First-principles data

hexagonal gallium mononitride, V_Ga-Sc_Ga, charge -2, spin 1/2, about C1 symmetry, nucleus: Ga with 4 N at 1.95 Å, 3.49 Å from the atom with the most spin / PBEsol on HSE06 geometries / nuclear quadrupole coupling constant (NQCC) of gallium-69: 1.99 MHz / integrated spin magnetization in the atom's Voronoi volume: -0.001 electrons
monoclinic gallia, Zn_Ga-Sn_Ga, charge +1, spin 1/2, on the Ga site with 4 O at a mean 1.84 Å and the Ga site with 6 O at a mean 2.00 Å, about Cs symmetry, nucleus: Ga with 6 O at 1.88 to 2.10 Å, 4.36 Å from the atom with the most spin, mean of 2 alike / r²SCAN on HSE06 geometries (remark: the sign means little, as η is near 1) / nuclear quadrupole coupling constant (NQCC) of gallium-69: 16.0 MHz